Computed values

Crystal	Space group	Case	Method	Spin population summed over all Ag atoms [electrons]	Spin population summed over all Al atoms [electrons]	Spin population summed over all O atoms [electrons]	Spin population summed over all Zn atoms [electrons]
wurtzite ZnO	P63mc	Ag on Zn's site next to Al on Zn's site, charge +1, spin 1/2, about C1 symmetry	PBEsol on HSE06 geometries	0.31	0.00	0.59	0.09